First-principles data

With GGA-PBEsol, we obtain for a (110) film of RuTaZr (about 11 Å thick) a density of electronic states g(E) within roughly 0.2 eV on either side of the Fermi level of 0.839 states/eV per atom.
With GGA-PBEsol, we obtain for substitutional C on the N site in TiZrN (No. 31) (1 in 8) a density of electronic states g(E) within roughly 0.4 eV on either side of the Fermi level of 0.572 states/eV per atom.